Simulation summary

LDA run on actinium telluride (AcTe2) (P4/nmm, #129) finished: crystallographic density Dx = 8.22 g cm⁻³, DOS at EF = 0.19 per eV per atom
PBEsol run on cubic Laves phase Fe2Hf finished: phonon-limited resistivity along the most conductive direction at 300 K = 19.89 μΩ cm, mean current spin polarization ⟨P⟩ (e-ph scattering only) = 11 %, magnitude of the average transport spin polarization (electron–phonon scattering only) = 11 %, maximum spin polarization of the phonon-limited current over all directions = 11 %